Computed values

orthorhombic ordered InP₀.₈₇₅As₀.₁₂₅ [Fmm2] (biaxially strained by +2% in the (001) plane) was studied in DFT (PBEsol), where its total energy per atom referenced to zero strain equals 5.331 meV/atom and its ⟨σ∥⟩ (tension positive) equals 1.628 GPa.

Within rigid-ion Morse (force field), cubic ordered Ba₀.₅Sr₀.₅Zr₀.₅Ti₀.₅O₃ [F-43m] (biaxially strained by -1% in the (001) plane) is found to have a total energy per atom referenced to zero strain of 2.549 meV/atom and a ⟨σ∥⟩ (tension positive) of -3.107 GPa.

Within CHGNet 0.3.0 (machine-learned potential), orthorhombic ordered Ge₀.₅Si₀.₅O₂ [Pmn2₁] (+3% [001]/[100] shear strain) is found to have a total energy per atom referenced to zero strain of 3.386 meV/atom and a shearing stress (τ) of 4.124 GPa.

Within PET-OMAD-S (machine-learned potential), epsilon-CW₂ (biaxially strained by +1.5% in the (0001) plane) is found to have a total energy per atom referenced to zero strain of 5.879 meV/atom and a ⟨σ∥⟩ (tension positive) of 5.122 GPa.